Bi5Ca3Pd6 (space group Immm) | r²SCAN | ρ_calc: 9.37 g/cm3 | energy above the convex hull of competing phases: 26 meV/atom | cohesive energy Ec: 3.62 eV atom⁻¹ | electronic DOS g(EF): 0.41 per eV per atom
As8Te3 (space group R-3m) | HSE06 | calculated band gap Eg: 0.00 eV
PdSn3Sr (space group I4mm), (112) slab | r²SCAN | adsorption energy E_ads of H at the r2SCAN level: 0.096 eV | CO adsorption energy (r2SCAN): -0.87 eV | difference in adsorption energy (H minus CO) at the r2SCAN level: 0.96 eV
B2CoMn2 (space group P4/mbm) | r²SCAN+rVV10 | B0: 230 GPa